First-principles data

## (100)-oriented orthorhombic B3 Co1 Mo1 W2 surface (Cmcm, #63), outermost layer B3 Co1 Mo1 W2, subsurface B3 Co1 Mo1 W2
r2SCAN meta-GGA results
outer atoms move out from slab middle (W): -0.12 Å
outer atoms move out from slab middle (Mo): -0.12 Å
outer atoms move out from slab middle (Co): -0.04 Å
outer atoms move out from slab middle (B): -0.08 Å

## (101)-oriented tetragonal Bi2 O2 Sr5 surface (P4/mmm, #123), outermost layer half a plane of Bi, subsurface Sr
r2SCAN+rVV10 results
outer atoms move out from slab middle (Bi): -0.29 Å

## (10-10)-oriented zirconium thallium carbide MAX phase surface, outermost layer Tl (out of Zr2Tl), subsurface 2 Zr (out of Zr2Tl) and 2 C
r2SCAN meta-GGA results
outer atoms move out from slab middle (Tl): -0.08 Å

## (001)-oriented monoclinic Ni1 P1 Ta2 surface (P2_1/m, #11), outermost layer Ta, subsurface P
r2SCAN meta-GGA results
outer atoms move out from slab middle (Ta): -0.40 Å